Q: What does MACE-MPA-0 (machine-learned potential) give for Al<sub>2</sub>YLaO<sub>6</sub> in R32, rhombohedral (remark: doubtful: the cell and its end members may not have kept one structure)?
A: The E<sub>mix</sub> (ref. LaAlO<sub>3</sub> and YAlO<sub>3</sub>, both R-3c) is 8.204 meV/atom.